Calculated properties

## copper monoxide, two-dimensional structure
DFT-PBEsol results
density of states within about 0.4 eV of the Fermi level: 0.453 states/eV per atom

## Sn2GeSi in #160
DFT-r2SCAN results
density of states within about 0.4 eV of the Fermi level: 0.175 states/eV per atom

## NiPtSi2 in #26, Co on the Ni site (CoNi), site fraction 1/8
DFT-PBE results
density of states within about 0.4 eV of the Fermi level: 0.266 states/eV per atom

## MoTaN2 in #194, C on the N site (CN), site fraction 1/16
DFT-PBE results
remark: doubtful: the cells may differ in a second way, such as a distortion that only some of them made, so their differences needn't come from the stated change
density of states within about 0.4 eV of the Fermi level: 0.261 states/eV per atom

## CrMo3C2N2 in P-6m2, neutral C vacancy, 32-atom cell
DFT-PBE results
density of states within about 0.4 eV of the Fermi level: 0.473 states/eV per atom

## Co3S4 in Fd-3m, Te substituting for S, 12.5% Te
DFT-PBE results
density of states within about 0.4 eV of the Fermi level: 0.590 states/eV per atom

## Sc4Ir7Si6 in Im-3m
AM05 results
density of states within about 0.4 eV of the Fermi level: 0.446 states/eV per atom

## Pt3Se4Te2 in #156
rev-vdW-DF2 results
density of states within about 0.4 eV of the Fermi level: 0.328 states/eV per atom

## IrTi3Si4 in #6, Ag on the Ir site (AgIr), site fraction 1/4
DFT-PBEsol results
density of states within about 0.4 eV of the Fermi level: 0.548 states/eV per atom

## Ti4Zr4N5 in #115
DFT (LDA) results
density of states within about 0.4 eV of the Fermi level: 0.600 states/eV per atom

## Ag3Ni in #221
DFT-PBEsol results
remark: doubtful
density of states within about 0.4 eV of the Fermi level: 0.621 states/eV per atom

## Pd5CdAs in P4/mmm, Si substituting for As, 1 in 4
DFT-PBE results
density of states within about 0.4 eV of the Fermi level: 0.414 states/eV per atom

## ZrHfN2 in #187, C on the N site (CN), 25% C doping
vdW-DF-C09 results
density of states within about 0.4 eV of the Fermi level: 0.259 states/eV per atom

## Ag2Sr in #74
r²SCAN+rVV10 results
density of states within about 0.4 eV of the Fermi level: 0.378 states/eV per atom

## ZrTiCN in #123, neutral Ti vacancy (VTi), 32 atoms/cell
DFT-r2SCAN results
density of states within about 0.4 eV of the Fermi level: 0.222 states/eV per atom

## TaNb4C2N3 in #6
DFT-PBE results
density of states within about 0.4 eV of the Fermi level: 0.459 states/eV per atom
energy of mixing from Nb4TaN5 and Nb4TaC5 in the Amm2 structure: -33.20 meV/atom